Computed values

Crystal & Space group & Theory & Result \\
\hline
BiAl(BO₃)₂ & R3̄, rhombohedral & hybrid DFT (HSE06) & total magnetic moment per atom 0.00 μB/atom \\
ThSc₂Fe₉(101̄1) slab & R3̄m, rhombohedral & DFT (r2SCAN) & E_surf 2.02 J m-2 \\